compound	case	functional	remark	Fermi level, counted upwards from the conduction band minimum, at which the ion takes two electrons and parts into a neutral O vacancy and a distant ion (charge +1) [eV]
single F-for-O substitution in a low-density model of amorphous InGaZnO4 at 4.75 g/cm³	parent site O, CN = 3: Zn (2.06 Å), In (2.07 Å), In (2.09 Å)	HISS	a learned potential made the glass; not checked against measurements; one site in one model	-0.58